We ran PBEsol on orthorhombic Sc$_5$In$_2$N$_7$ (Immm) (uniaxially strained by -1.6% along [100]) and found that its longest distance from Sc to its first shell of neighbours is 2.278 Å and its mean transverse strain is 0.345 %.